DFT results

GW (G₀W₀@r²SCAN) gives monoclinic CdSnGeZnS4 (space group Pm) (remark: doubtful: differences from other cells or methods may come from unequal k-meshes, smearings or other settings) a computed bandgap energy of 1.51 eV.

PBEsol gives trigonal TiSn2O6 (space group P-31m) (on the lattice of ZrSn2O6) (remark: without LO-TO splitting) an ω_max(Γ) of 611 cm-1.

MACE-MPA-0 (machine-learned potential) gives Nb6SnBi (space group Pm-3) (remark: without LO-TO splitting) an ω_max(Γ) of 196 cm-1.

PET-MAD-S 1.6 (machine-learned potential) gives orthorhombic GaAl3As3Sb (space group Pmm2) a formation energy of -0.46 eV per atom.